{"formula": "CuAlSTe", "sg": "Ama2", "xc": "PET-MAD-S 1.6 (machine-learned potential)", "V/N [Å³ per atom]": 23}
{"formula": "indium monosulfide", "sg": "#58", "case": "Ga_{In}, on 1 of 16 sublattice sites", "expt.": "undoped InS (orthorhombic, Pnnm): band gap 1.9 eV", "xc": "r2SCAN+rVV10", "computed max. energy gap near E_F [eV]": 1.498, "computed occupied-unoccupied gap [eV]": 1.498}
{"formula": "Ta2NbGe2", "sg": "#127", "xc": "vdW-DF2", "V/N [Å³ per atom]": 18}
{"formula": "YZrB4", "sg": "P6/mmm", "case": "(11-20) surface, 8.0 Å film", "xc": "SG4", "remark": "doubtful: it includes the strain energy of another functional's geometry", "γ_surf [J/m2]": 3.2}
{"formula": "Co2AlGe", "sg": "#123", "case": "In_{Ge}, on 1 of 8 sublattice sites", "xc": "OFR2", "degree of spin polarisation around E_F [%]": 34.87, "total spin magnetic moment of the cell [μB]": 9.338, "highest spin magnetic moment among all atomic sites [μB]": 0.675}
{"formula": "VSnS3Te", "sg": "#156", "case": "neutral S_{i}, cell size N_atoms = 24", "xc": "r2SCAN+D3(BJ)", "electronic DOS in a window of about ±0.4 eV centered on the Fermi energy [states/eV per atom]": 0.303, "degree of spin polarisation around E_F [%]": 47.82, "total spin magnetic moment of the cell [μB]": 7.634, "highest spin magnetic moment among all atomic sites [μB]": 1.925}
{"formula": "Pt2CuZn", "sg": "#123", "case": "Li_{Cu}, on 1 of 8 sublattice sites", "xc": "r2SCAN+D3(BJ)-ATM+SOC", "electronic DOS in a window of about ±0.4 eV centered on the Fermi energy [states/eV per atom]": 0.472}
{"formula": "Ta5Mo4Pt (1 0 1) surface", "sg": "#123", "case": "9.5-Å-thick slab", "xc": "HSE06", "remark": "doubtful: it includes the strain energy of another functional's geometry", "γ_surf [J/m2]": 3.3}
{"formula": "SrRuSi3", "sg": "#107", "case": "neutral V_{Si} (4-fold site), 25-atom simulation cell, with respect to the elemental phases", "xc": "r2SCAN+SOC", "remark": "doubtful: it includes the strain energy of another functional's geometry", "defect formation enthalpy ΔH_f [eV]": 2.0}
{"formula": "CsFeCl4", "sg": "Pnma", "case": "neutral Li interstitial, 24-atom cell", "xc": "r2SCAN+rVV10", "total spin magnetic moment of the cell [μB]": 19, "highest spin magnetic moment among all atomic sites [μB]": 3.883}
{"formula": "AgS2", "sg": "#69", "case": "sheet, 3-layer", "xc": "HSE06+D3(BJ)", "vacuum work function [eV]": 5.6}
{"formula": "Ba2SnBi2 (0 0 1) surface", "sg": "#71", "case": "5.1-Å-thick slab", "xc": "r2SCAN+SOC", "γ_surf [J/m2]": 0.7}